Simulation summary

TeMoO6 [P4/mbm], under 20 GPa
functional: r2SCAN
remark: doubtful
hole effective mass (harmonic mean over directions): 1.987 m_e